With ωB97M-V//ωB97X-D3(BJ), we obtain for gaseous GeFI3 (name: fluorotriiodogermane) a I 5p share of the orbital emptied by vertical ionization of 100 % and a root-mean-square radius of the orbital emptied by vertical ionization of 2.4 Å.

Calculations on calcium and silicon co-doped AlN, hexagonal BN-like polymorph with planarity enforced, 8.33% and 8.33% of cation sites respectively (on a wurtzite-phase (0001) template at +2% epitaxial strain, single quasirandom Al40Ca4Si4N48 supercell) with r2SCAN meta-GGA (remark: the same calculation in HSE06 missed its lab check) yield a computed band gap (counting any defect levels) of 3.52 eV.

With optB88-vdW//rev-vdW-DF2, we obtain for the reaction Ru(acac)* + H* → Ru* + Hacac* on Ru(10-15) (Hacac: acetylacetone (enol), acac: acetylacetonate) (remark: the same calculation in rev-vdW-DF2 missed its lab check; the saddle is only one stage's, and another may be higher; DFT didn't follow the whole path) an activation barrier from the separately adsorbed reactants of 1.73 eV.

Calculations on a surface O atom (bonded to Ga and 2 Zn; accepting an H bond from O; 2.9 Å below the adsorbate-free surface's top heavy atom) beside intact adsorbed SiMe2(NMe2)2 on amorphous InGaZnO4 with 6.9 OH per nm² (coverage 0.86 per nm²) with r2SCAN+rVV10 (remark: one small patch, and a learned potential made the glass; the surface is metastable, as it has a lower form; a bond of the surface opens) yield a bond length O-Ga of 1.81 Å, a shortest bond length O-Zn of 1.92 Å, a longest bond length O-Zn of 1.96 Å and a hydrogen-bond length from H to its acceptor (accepted from O) of 1.70 Å.

With optB86b-vdW on r2SCAN geometries, we obtain for Ti migration by the vacancy mechanism in TaSi2 (P6222) (on Ta's site, paired with a vacancy of Ta) (remark: not checked against measurements) a solute-vacancy binding energy (positive if they attract) of 0.01 eV.

With rev-vdW-DF2, we obtain for the Al(CH3)2Cl2 + CoCl → Al(CH3)Cl2 + Co(CH3)Cl reaction with all species adsorbed on Al/Co-terminated CoAl(110) (remark: this method puts whole depositions too far uphill; a bond is so stretched that an adsorbate may be little more than its pieces; a pose with a barely broken bond is lower; the program warned about an electronic state) a reaction energy (each species adsorbed separately) of 0.44 eV.

With r2SCAN+rVV10 on rescaled rev-vdW-DF2 geometries, we obtain for a single substitutional Mg impurity in the surface plane of Pd(100) (remark: the same calculation in rev-vdW-DF2 missed its lab check on pure metals) a substitution energy (Mg taken from solid Mg, Pd returned to solid Pd) of -2.10 eV and a segregation energy (from the like site 3.9 Å deep, negative if this site is favored) of 0.04 eV.

With r2SCAN meta-GGA, we obtain for InGaZnO4 (R3m) with Nb on 25% of the In sites (3.1×10²¹ cm⁻³) (crystal with Ga and Zn in separate layers, periodic array of neutral dopants, at the undoped r2SCAN lattice, a competing form, site symmetry m) (remark: not checked against measurements) an energy relative to the preferred form with site symmetry 3m of -0.01 eV, a mean nearest-neighbor distance of Nb of 2.156 Å, a shortest nearest-neighbor distance of Nb of 2.120 Å, a longest nearest-neighbor distance of Nb of 2.190 Å, a displacement of Nb from the lattice site of 0.22 Å and a magnetic moment per dopant of 1.66 μB.

With B2GP-PLYP-D3(BJ)//ωB97X-D3(BJ), we obtain for the gas-phase dissociative electron attachment e⁻ + SiClBrI2 → SiClI2⁻ + Br (remark: not checked against measurements) a thermochemical threshold energy at 0 K of 0.55 eV.

Calculations on an isolated slab with 12 metal-atom layers built from bulk P42/nmc HfO2 in the (001) orientation (orientation given in the axes of a 3.6 × 3.6 × 5.2 Å cell, both faces clean) with r2SCAN+rVV10 (remark: not checked against measurements) yield a mean cation Bader charge in cation layer 1 (counted from the surface, mean of both faces) of 2.58 e, a mean cation Bader charge in cation layer 2 (counted from the surface, mean of both faces) of 2.65 e, a mean cation Bader charge in cation layer 3 (counted from the surface, mean of both faces) of 2.66 e, a mean cation Bader charge in cation layer 4 (counted from the surface, mean of both faces) of 2.67 e, a mean cation Bader charge in cation layer 5 (counted from the surface, mean of both faces) of 2.67 e and a mean cation Bader charge in cation layer 6 (counted from the surface, mean of both faces) of 2.67 e.

Calculations on the reaction MoCl5 → MoCl4* + Cl* (dissociative adsorption) on adsorbate-free Ti(0001) (surface cell area 1.19 nm²) with transition-state theory on rev-vdW-DF2//r2SCAN+rVV10 (remark: r2SCAN+rVV10 missed its lab check on barriers; its electronic state is in doubt; r2SCAN+rVV10's magnetism here may be an artefact) yield a log10 of the rate constant of crossing the barrier in s⁻¹ (from the adsorbed state, 100 °C) of 11.4, a log10 of the rate constant of crossing the barrier in s⁻¹ (from the adsorbed state, 200 °C) of 11.6, a log10 of the rate constant of crossing the barrier in s⁻¹ (from the adsorbed state, 300 °C) of 11.7 and a log10 of the rate constant of crossing the barrier in s⁻¹ (from the adsorbed state, 400 °C) of 11.8.

With rev-vdW-DF2//r2SCAN+rVV10, we obtain for the reaction [CHO2]* + Mo(CO)6 → [CHO2]Mo(CO)5* + CO at a full inhibitor layer of HCOOH (bound by HCOOH + OH* → CHO2* + H2O; 4.5 per nm²), less one molecule per cell, on amorphous Al2O3 surface bearing 7.2 OH groups per nm² (1.11 nm² surface unit cell) (remark: not checked against measurements; one patch of a glass that a learned potential made; the slab has a lower form) a reaction energy (from the separated reactants to the adsorbed products) of 0.30 eV and a reaction energy (from the separated reactants to the separated products) of 0.31 eV.

Calculations on a threefold-coordinated Ga atom with one dangling bond and three N neighbours, near the interface between HfO2 and GaN(0001) (0.7 Å into the GaN from interface 1, the Ga face, (0001), of GaN against HfO2, total charge 0, reaction: Ga• + H2 → Ga-H + H) with HISS (remark: one path at one site in one model; the released atom ends up bonded, not free; a doubtful saddle; no saddle lies above both ends; not checked against measurements) yield an energy of the transition state relative to the neutral dangling bond alone and H2 in the gas of 1.09 eV.

With DFT (PBEsol), we obtain for the Mn_Al substitutional defect at the coincidence interface between NiAl(110) and O-terminated SiO2(0001) (α-quartz) (Γ = 1/1.74 atoms/nm², 15:8 interface supercell, twisted by 30°, SiO2 lattice strained 2.9% and 0.8%) (remark: the same calculation in r2SCAN missed its lab check; an idealized interface, with no sites tried inside the SiO2; the partner has distorted; the conductor would break within itself first; the fracture surfaces are metastable; the bare oxygen-rich face may have a lower form) a Rice-Wang change in the work of separation per solute atom (negative if embrittling) (solute on the NiAl fracture surface) of -0.23 eV.

With HSE06 on r2SCAN geometries, we obtain for a Ga atom (bonded to 5 O at 1.90 to 2.00 Å) in a-InGaZnO (In:Ga:Zn = 4:1:1) (quenched, defect-free, sample ID 3) (remark: such values missed their lab check; a learned potential made the glass) a quadrupole coupling C_Q of ⁷¹Ga of 11.6 MHz.

Calculations on a vacant N site complexed with an O-on-N antisite defect in sinoite (disilicon dinitride oxide) (q = 0) with r2SCAN meta-GGA (remark: the vacancy's electrons may be shared out unevenly) yield a Bader charge of Si (one atom 3.6 Å from the defect's centre) of 3.12 e, a Bader charge of N (mean over 2 atoms 3.6 Å from the defect's centre) of -2.30 e, a Bader charge of O (one atom 3.8 Å from the defect's centre) of -1.64 e, a Bader charge of N (one atom 4.1 Å from the defect's centre) of -2.31 e, a Bader charge of N (one atom 4.2 Å from the defect's centre) of -2.30 e and a Bader charge of N (one atom 6.1 Å from the defect's centre) of -2.31 e.

With RPBE//rev-vdW-DF2, we obtain for the reaction Si2H6* → SiH3SiH2* + H* on Si-terminated tetragonal MoSi2(112) precovered with 4.0 N(CH3)2 per nm² (1.24 nm² cell) (remark: the barrier may be too high, as the path starts above the reactants' lowest state; the saddle is mainly another motion than the bond's breaking) a reverse activation barrier from the separately adsorbed products of 1.80 eV and an energy of the transition state relative to the gas-phase reactant of 2.24 eV.

With B2GP-PLYP-D3(BJ)//ωB97X-D3(BJ), we obtain for the gas-phase dissociative electron attachment e⁻ + TiCpF → TiF⁻ + Cp (remark: not checked against measurements) a thermochemical threshold energy at 0 K of 3.62 eV.

With transition-state theory on r2SCAN+rVV10, we obtain for the reaction MoOF4 → MoOF3* + F* at a full inhibitor layer of butanethiol (bound by BuSH → C4H9S* + ½ H2; 5.6 per nm²) on bare TiN(100) (1.78 nm² cell, gas at 10 Pa) (remark: not checked against measurements; from a constrained structure, not a true saddle; other bonds change too; the inhibitors move aside, over an unknown barrier; the reference layer relaxed to a lower form; the top may be a constrained point on the way into the layer; with estimated vibrations) a log10 of the reverse rate constant in s⁻¹ (400 °C) of -3.9 and a log10 of the reaction probability per collision (400 °C) of -9.1.

With B2GP-PLYP-D3(BJ)//ωB97X-D3(BJ), we obtain for the gas-phase dissociative ionization e⁻ + SbCl2(NMe2) → SbCl(NMe2)⁺ + Cl + 2 e⁻ (remark: not checked against measurements) a thermochemical threshold energy at 0 K of 10.17 eV.

Calculations on gaseous RhCp(CO)(PMe3) (name: carbonyl(cyclopentadienyl)(trimethylphosphine)rhodium) with B2GP-PLYP-D3(BJ)//ωB97X-D3(BJ) (remark: not checked against measurements; the ion is at best metastable) yield an anion vertical detachment energy of 0.77 eV.

With one-shot HSE06 on r2SCAN+rVV10 orbitals and geometries, we obtain for a free-standing (110) film of 7 cation layers cut from cubic (Fm-3m) ZrO2 (bare, held to its symmetry) (remark: not checked against measurements; keeps its phase only while its symmetry is held; the k-mesh can miss a band edge) an electron affinity (from the bulk band edge, mean of both faces) of 1.25 eV.

Calculations on the electron-impact fragmentation of Mo(C6H6)(CO)2 gas into the anion Mo(CO)2⁻ and the cation C6H6⁺ with r2SCAN-D4//ωB97X-D3(BJ) (remark: not checked against measurements) yield a thermochemical threshold energy at 0 K of 10.46 eV.

Calculations on an In atom (bonded to 5 O at 2.03 to 2.56 Å) in amorphous In-Ga-Zn oxide (In:Ga:Zn = 3:1:1) (defect-free, quenched sample 2) with r2SCAN with semicore states (remark: such values missed their lab check, which had only other elements; a learned potential made the glass) yield a quadrupole coupling C_Q of ¹¹⁵In of -294 MHz.

With r2SCAN meta-GGA, we obtain for an In atom (bonded to 6 O; 3.84 Å from the defect) at interstitial H (charge +1; as a hydroxyl; nearest metals In at 2.9 Å, In at 2.9 Å, In at 2.9 Å, In at 3.1 Å and In at 3.1 Å) in In2O3 in the amorphous phase (remark: not checked against measurements; a learned potential made the glass; without the cell's charged background, about 0.2 eV higher per unit of positive charge; with the core hole its sign may differ) an initial-state In 1s binding-energy shift (relative to its element's mean in the defect-free film) of 0.06 eV and an initial-state In 1s binding-energy shift (relative to the same atom without the defect) of -0.04 eV.

Calculations on one Mo atom on free-standing monolayer 1T-PtS2 with one S vacancy in the upper face with RPBE on r2SCAN+rVV10 geometries (remark: the same calculation in r2SCAN+rVV10 missed its lab check; a lower state that displaces an atom of the sheet isn't counted) yield a binding energy (at its deepest site, against the free atom, positive if bound) of 3.65 eV and an energy relative to an adatom on the pristine sheet (at its deepest site) of -1.85 eV.

With PBEsol ΔSCF on r2SCAN+rVV10 geometries, we obtain for a Zr atom (bonded to 4 N, and to 2 Si of the surface) of intact adsorbed Zr(NMe2)4 on clean Si(100)-p(2×2) with buckled dimers (θ = 0.85 nm⁻²) (remark: its lab check passed, but had no case like this; its calibration, in a metal, may not carry over; less sure, as electrons probably drifted into a level that the hole pulls down; less sure for a transition metal in a compound) a core-level Zr 3d5/2 binding energy (from the vacuum level of the adsorbate-free surface, calibrated to one measured line) of 185.31 eV.

Calculations on a Ga atom (neighbours O at 1.85, 1.92, 1.93, 1.98 and 2.02 Å; nearest metal Ga at 2.79 Å; 4.83 Å from the defect) at an O vacancy (charge +1; the missing O was bonded to 3 Ga and 1 Zn; nearest metals Ga at 1.6 Å, Ga at 1.9 Å, Zn at 2.6 Å, Ga at 2.8 Å and Ga at 3.6 Å) in Ga-Zn-O in the amorphous phase (Ga:Zn at. ratio 5:1) with HSE06 on r2SCAN geometries (remark: a learned potential made the glass; this form is never the stable one in HSE06) yield a net s spin on the atom (in its PAW sphere) of 0.001 electrons, a net p spin on the atom (in its PAW sphere) of 0.001 electrons and a net d spin on the atom (in its PAW sphere) of 0.000 electrons.

Calculations on a vacant C site complexed with a Ge substitutional on Si in 4H-carborundum (4H polytype, charge -1, spin 1/2, on the hexagonal site of C and the hexagonal site of Si, about C1 symmetry, nucleus: C with 4 Si at 1.87 to 1.91 Å, 4.74 Å from the atom with the most spin) with PBEsol on HSE06 geometries yield an isotropic ¹³C hyperfine coupling a of 21.8 MHz, an axial ¹³C hyperfine coupling b (A∥ = a + 2b) of 4.11 MHz and a net spin on the atom (in its Voronoi cell) of 0.040 electrons.

Calculations on the gas-phase dissociative electron attachment e⁻ + Si(nPr)F3 → SiF3 + nPr⁻ with CCSD(T)//ωB97X-D3(BJ) (remark: not checked against measurements) yield a thermochemical threshold energy at 0 K of 4.25 eV.

Calculations on one NH3 molecule in H-free amorphous silicon oxycarbide with 9 at.% C (Si42C10O64 model) with transition-state theory on r2SCAN+rVV10 (remark: not checked against measurements; the glass is a bond-switching model; for the intact gas, which may also react with the glass; uncertain by an order of magnitude or more; a real film may be far more permeable; in some cells a lower path may be missing) yield a log10 of the permeability in mol/(m s Pa) (dilute gas, 200 °C, median over 5 cells) of -18.7, a log10 of the permeability in mol/(m s Pa) (dilute gas, 400 °C, median over 5 cells) of -17.6 and a log10 of the permeability in mol/(m s Pa) (dilute gas, 900 °C, median over 5 cells) of -16.3.

Calculations on interstitial N at the coincidence interface of Al-terminated θ-CuAl2(001) with Ti(0001) (one solute per 1.08 nm² of interface, lattice-matched at 3:15 surface cells with a 15° twist, mismatch strain of 0.1% and -3.6% taken up by Ti) with RPBE (remark: the same calculation in r2SCAN missed its lab check; an idealized interface, with no sites tried inside the Ti; the partner has distorted; the interface was relaxed in a higher electronic state; the conductor would break within itself first) yield a Rice-Wang change in the work of separation per solute atom (negative if embrittling) (solute on the Ti fracture surface) of -0.22 eV.